Computed values

B₂S₃ in R3̄c by r²SCAN+rVV10 → electron band mass 0.40 m0
Rb₂SnIBr₅ in I4mm by r²SCAN+rVV10 → electron band mass 0.32 m0
CdGa₂Cl₈ in C2/m by r²SCAN+rVV10 → electron band mass 0.56 m0
K2PdO3 in P63/mcm by DFT (r2SCAN) → electron band mass 3.00 m0